Computed values

Formula & Symmetry & Functional & ρ [g cm⁻³] & Energy relative to the most stable decomposition products [meV/atom] & Cohesive energy per atom [eV per atom] & Total DOS at the Fermi energy [per eV per atom] \\
\hline
MoZn2 & P63/mmc & DFT (r2SCAN) & 9.16 & 37 & 2.88 & 0.44 \\